Hf-W compound HfW in Fd3̄m, cubic
functional: DFT (PBEsol)
electronic DOS in a window of about ±0.2 eV centered on the Fermi energy: 1.119 states/eV per atom
average Fermi velocity: 5.482 10⁵ m/s

HfTiZnIn in P4mm
functional: DFT (r2SCAN)
V/N: 18 Å³/atom

NaLiAu₂Pb₂Te₄ in P2, monoclinic
functional: DFT (r2SCAN)
crystallographic density Dx: 7.213 g cm⁻³
mean nearest-neighbor separation: 2.793 Å
unit-cell parameter a: 7.879 Å
unit-cell parameter b: 4.930 Å
lattice constant c: 8.133 Å
lattice angle β of the conventional cell: 100.6 °

lanthanum platinum oxide La₄Pt₃O₈ in I4/mmm, tetragonal, lattice parameters set to La₄Ni₃O₈ values
functional: hybrid DFT (HSE06)
electronic DOS in a window of about ±0.4 eV centered on the Fermi energy: 0.178 states/eV per atom

δ1-MoN, [112̄0]–[0001] shear strain: +2.4%
functional: LDA+SOC
electronic DOS in a window of about ±0.2 eV centered on the Fermi energy: 0.555 states/eV per atom
average Fermi velocity: 6.063 10⁵ m/s

Pd-Ag-Cu compound Pd₃AgCu₂ in P3̄m1, trigonal, [112̄0]–[0001] shear strain: +1.2%
functional: DFT (PBEsol)
theoretical energy gap: 0.0 eV

KRbS in P42/mmc
functional: DFT (PBEsol)
wavenumber of the lowest-lying optical phonon at the Brillouin zone centre (negative if imaginary): 60.29 cm⁻¹

In2Ga2TeS5 in Cm
functional: r2SCAN+D3(BJ)
heat of formation: -0.8 eV atom⁻¹

Ir2NiAg2 in R-3m
functional: DFT-LDA
theoretical energy gap: 0.0 eV

gallium aluminum antimonide Ga₄AlSb₅ in I4̄, tetragonal
functional: DFT (PBEsol)
average electron effective mass: 0.02 m₀

strontium europium gold phosphide SrEuAu₂P₂ in Imm2, orthorhombic
functional: PET-OMat-S (machine-learned potential)
wavenumber of the lowest-lying optical phonon at the Brillouin zone centre (negative if imaginary): 51.83 cm⁻¹

SrRu2GeAs in I4mm
functional: DFT-LDA
heat of formation: -0.6 eV atom⁻¹

MoSTe in Cm, monoclinic, +3% strain along [010], no Poisson relaxation
functional: PET-OMat-S+D3(BJ) (machine-learned potential)
E(ε) − E(0): 9.364 meV atom⁻¹
stress along the uniaxial loading direction (positive for tension): 4.551 GPa

barium titanium sulfide Ba₃Ti₂S₆ in I4/mmm, tetragonal, (001) in-plane biaxial strain of +1%
functional: DFT (r2SCAN)
electronic DOS in a window of about ±0.4 eV centered on the Fermi energy: 0.548 states/eV per atom
spin polarization P close to the Fermi level: 72.14 %
maximum site-projected spin moment: 0.648 Bohr magnetons

TiRuAl2 in F-43m
functional: DFT-LDA
V/N: 14 Å³/atom

barium zirconium phosphide BaZrP₂ in R3̄m, rhombohedral
functional: PET-OMat-S (machine-learned potential)
G_VRH: 43.65 GPa
Young's modulus (Voigt–Reuss–Hill average): 108.9 GPa
C11: 121.2 GPa
C12: 36.07 GPa
C13: 50.18 GPa
C33: 135.7 GPa

BaSrScSbO₆ in F4̄3m, cubic
functional: DFT (PBEsol)
V/N: 13 Å³/atom

magnesium mercury zinc telluride Mg₂HgZn₃Te₆ in P3m1, trigonal
functional: DFT (r2SCAN)
hole conductivity effective mass (directional harmonic mean): 0.284 m₀

zirconium platinum aluminum germanide Zr₃PtAl₃Ge₂ in P6̄2m, hexagonal
functional: DFT (r2SCAN)
phonon-induced electrical resistivity parallel to the basal plane at 300 K: 135.9 μΩ-cm
phonon-limited resistivity along the c axis at 300 K: 303.6 μΩ-cm
electron-phonon coupling strength λ: 1.220
average distance an electron travels between collisions at 300 K: 1.821 nm

manganese molybdenum nitride MnMoN₂ in P6₃/mmc, hexagonal
functional: WC
remark: not the ground state
electronic DOS in a window of about ±0.2 eV centered on the Fermi energy: 0.299 states/eV per atom
spin polarization P close to the Fermi level: 23.82 %
maximum site-projected spin moment: 4.130 Bohr magnetons

sodium silver gold sulfide Na₂AgAuS₂ in P6̄m2, hexagonal
functional: MACE-MPA-0 (machine-learned potential)
remark: doubtful: the cell is unstable against strain in DFT
B0: 38 GPa

Mn-Pt-Ni compound MnPtNi₄ in P2/m, monoclinic
functional: hybrid DFT (HSE06)
V/N: 13 Å³/atom

barium cadmium oxide BaCd₂O₃ in Immm, orthorhombic
functional: hybrid DFT (HSE06)
wavenumber of the lowest-lying optical phonon at the Brillouin zone centre (negative if imaginary): -180.2 cm⁻¹

CaFI in P4/nmm, tetragonal
functional: AK13
remark: doubtful
hole conductivity effective mass (directional harmonic mean): 1.105 m₀

sodium lanthanum telluride NaLaTe₂ in R3m, rhombohedral
functional: DFT (PBEsol)
average electron effective mass: 0.64 m₀

InGa6As7 in I-4m2
functional: DFT (PBEsol)
theoretical energy gap: 0.2 eV

sodium cesium niobium oxide Na₂CsNbO₄ in I4̄2m, tetragonal, lattice parameters set to Na₂TlNbO₄ values
functional: hybrid DFT (HSE06)
theoretical energy gap: 5.6 eV

cesium zinc thallium fluoride CsZnTlF₄ in I4mm, tetragonal, +3% strain along [001], no Poisson relaxation
functional: HSE06+BSE
binding energy of the first direct exciton: 1.004 eV
spectral position of the lowest-energy bright exciton: 4.763 eV
refractive index at λ = 589 nm from the Bethe–Salpeter equation: 1.814

SnPbSeTe in Pmn2₁, orthorhombic
functional: hybrid DFT (HSE06)
theoretical energy gap: 1.0 eV

Co-Ni-Al-In compound Co₄Ni₂AlIn₅ in I4/mmm, tetragonal
functional: DFT (r2SCAN)
remark: without LO-TO splitting
highest Γ-point phonon frequency: 288 cm⁻¹

cobalt cadmium germanide Co₂CdGe₂ in P3̄m1, trigonal
functional: HISS
wavenumber of the lowest-lying optical phonon at the Brillouin zone centre (negative if imaginary): 128.7 cm⁻¹

Mn-Au-Ga compound MnAu₂Ga in Fm3̄m, cubic, +1.2% [110] uniaxial strain
functional: DFT-LDA
electronic DOS in a window of about ±0.2 eV centered on the Fermi energy: 0.434 states/eV per atom
average Fermi velocity: 7.367 10⁵ m/s
spin polarization P close to the Fermi level: -17.05 %
maximum site-projected spin moment: 3.680 Bohr magnetons